Computed values

Q: What does PBE+D3(BJ) give for Cd2Zn6SeS5Te2 (space group Cmm2)?
A: The formation energy referenced to the Pmm2 phases of CdZn$_{3}$Se$_{3}$Te and CdZn$_{3}$S$_{3}$Te is 1.920 meV/atom.